Computed values

Formula & Space group & System & Functional & Result \\
\hline
ScBiS2 & C2/c & -1.6% strain applied along the [010] axis & PBEsol & longest Bi bond length in the first coordination shell 2.756 Å; average transverse strain 0.417 % \\
Rb2LiBi & Cmcm & +2% equibiaxial strain in (001) & HSE06 & longest Bi bond length in the first coordination shell 2.767 Å; (001) out-of-plane strain -1.427 % \\
Bi4O7 & P-1 & -3% biaxial strain in the (100) plane & r2SCAN & longest Bi bond length in the first coordination shell 2.727 Å; (100) out-of-plane strain 2.154 % \\